DFT results

Within PBEsol on r²SCAN+rVV10 geometries, a Pca2_1 HfO2 (001) slab in vacuum (6 cation layers) (ε_biaxial = -3%, bare slab, polar axis ∥ [001], +/− faces defined by as-cut P) (remark: not checked against measurements) is found to have an energy of the equally strained parent crystal relative to the unstrained bulk monoclinic (P21/c) phase of 157.1 meV per cation.

Within r²SCAN+rVV10, a vacuum-separated ZrO2 (110) slab containing 6 cation planes and constructed from the tetragonal structure (space group P42/nmc) (indexed with a = 3.6 Å, b = 3.6 Å, c = 5.2 Å, clean slab biaxially strained by -1.5%) (remark: not checked against measurements) is found to have an energy of the equally strained parent crystal relative to the unstrained bulk monoclinic (P21/c) phase of 82.3 meV per cation.